Simulation summary

r²SCAN+rVV10 run on HfO2 in the orthorhombic Pbcn structure, epitaxially strained to the (011) plane of the polar phase at +3% biaxial strain, in its own lowest-energy orientation (remark: not checked against measurements) finished: total energy relative to the ferroelectric orthorhombic (Pca2_1) film = 44.2 meV per formula unit
DFT-PBEsol run on tetragonal (P42/nmc) ZrO2 with Al on 6.25% of the cation sites and compensating vacancies on 1.56% of the O sites, clamped to the polar phase's (111) plane at 0% biaxial strain, in its own lowest orientation, one quasi-random Zr30Al2O63 cell (remark: the same calculation in r2SCAN+rVV10 missed its lab check) finished: total energy relative to the ferroelectric orthorhombic (Pca2_1) film = 2.6 meV per formula unit
HSE06 on r²SCAN+rVV10 geometries run on antipolar Pbca-ZrO2 with 3.12% of the host cations replaced by barium and 1.56% of the oxygen sites left vacant to compensate, epitaxial constraint: polar phase (001), biaxial strain +3%, orientation of lowest energy for this phase, 1 SQS, Zr31BaO63 (remark: not checked against measurements) finished: total energy relative to the ferroelectric orthorhombic (Pca2_1) film = -19.3 meV per formula unit
r²SCAN+rVV10 run on polar o-HfO2 with 3.12% of the cations replaced by Ca and 1.56% of the O sites left vacant as compensation, epitaxial constraint: polar phase (111), biaxial strain +2%, orientation of lowest energy for this phase, 1 SQS, Hf31CaO63 (remark: not checked against measurements) finished: total energy relative to the ferroelectric orthorhombic (Pca2_1) film = 0.0 meV per formula unit
DFT (LDA) run on antipolar Pbca-HfO2 with 3.12% of the host cations replaced by magnesium and 1.56% of the oxygen sites left vacant to compensate, epitaxial constraint: polar phase (001), biaxial strain -3%, orientation of lowest energy for this phase, 1 SQS, Hf31MgO63 (remark: not checked against measurements) finished: total energy relative to the ferroelectric orthorhombic (Pca2_1) film = -90.2 meV per formula unit
DFT-r2SCAN run on antipolar Pbca-Hf0.5Zr0.5O2 with 6.25% of the host cations replaced by yttrium and 1.56% of the oxygen sites left vacant to compensate, epitaxial constraint: polar phase (001), biaxial strain -2%, orientation of lowest energy for this phase, 1 SQS, Hf15Zr15Y2O63 (remark: not checked against measurements) finished: total energy relative to the ferroelectric orthorhombic (Pca2_1) film = -38.6 meV per formula unit
DFT-r2SCAN run on P21/c monoclinic phase of ZrO2 with Mg dopants at 3.12% of cation sites and charge-neutralizing O vacancies at 1.56% of sites, epitaxial constraint: polar phase (111), biaxial strain +2%, orientation of lowest energy for this phase, 1 SQS, Zr31MgO63 (remark: not checked against measurements) finished: total energy relative to the ferroelectric orthorhombic (Pca2_1) film = -12.4 meV per formula unit
r²SCAN+rVV10 run on tetragonal ZrO2 (P42/nmc), epitaxially strained to the (111) plane of the polar phase at 0% biaxial strain, in its own lowest-energy orientation (remark: this method missed its lab check) finished: total energy relative to the ferroelectric orthorhombic (Pca2_1) film = 27.8 meV per formula unit